{"formula": "ordered Sn₀.₅Ge₀.₅", "sg": "P6₃mc", "case": "under 6 GPa pressure", "xc": "DFT-LDA", "enthalpy relative to the Pmma structure [meV/atom]": -19.00}